When a neutral H interstitial in AsFe2SbO6 in R3m (30-atom cell, from the pure elements) is calculated with DFT (PBE), the ΔE_f is 1.31 eV.
When neutral S_Se (site 4 of 7) in Mo4SSe7 in Pm, no. 6 (24-atom supercell, referenced to the pure elements) is calculated with r2SCAN+D3(BJ), the ΔE_f is -0.44 eV.
When neutral V_S (next to 1 Hg and 3 Mg) in HgMgS2 in R3m, no. 160 (28-atom supercell, referenced to the pure elements) is calculated with DFT (PBE), the ΔE_f is 2.32 eV.
When neutral Vac_Mn in MnO4V in Cmmm, no. 65 (24-atom supercell, referenced to the pure elements) is calculated with DFT (PBEsol), the ΔE_f is 4.70 eV.
We ran DFT (PBEsol) on a neutral Si vacancy (site 4 of 4) in TaSiC2 in P3m1 (48-atom cell, from the pure elements) and found that its ΔE_f is 7.20 eV.
We ran PET-MAD-S 1.6 (machine-learned potential) on neutral V_Si in Ru2Si2Y in I4/mmm, no. 139 (25-atom supercell, referenced to the pure elements) and found that its ΔE_f is 4.59 eV.
We ran DFT (r2SCAN) on neutral Vac_Nb in C2NbV in R-3m, no. 166 (28-atom supercell, referenced to the pure elements) (remark: doubtful: it includes the strain energy of another functional's geometry) and found that its ΔE_f is 4.12 eV.
We ran revTPSS on neutral Te_Sn (6-fold site) in Ge3Se3Sn2Te2 in Cm, no. 8 (30-atom supercell, referenced to the pure elements) (remark: doubtful: it includes the strain energy of another functional's geometry) and found that its ΔE_f is 1.77 eV.
We ran DFT (r2SCAN) on neutral V_N in N2NbTa in Imm2, no. 44 (32-atom supercell, referenced to the pure elements) (remark: doubtful: it includes the strain energy of another functional's geometry) and found that its ΔE_f is 5.00 eV.
We ran PET-OMat-S (machine-learned potential) on neutral Ni_Mg in C15b CaMgNi4 (24-atom supercell, referenced to the pure elements) and found that its ΔE_f is 1.50 eV.
When neutral V_Zn in Mg3O4Zn in Pm-3m, no. 221 (32-atom supercell, referenced to the pure elements) is calculated with revTPSS (remark: doubtful: it includes the strain energy of another functional's geometry), the ΔE_f is 4.03 eV.
When a neutral S-on-Se antisite in PdSeS in Pca21 (24-atom cell, from the pure elements) is calculated with SevenNet-0 (machine-learned potential) (remark: doubtful: it includes the strain energy of another functional's geometry), the ΔE_f is 0.02 eV.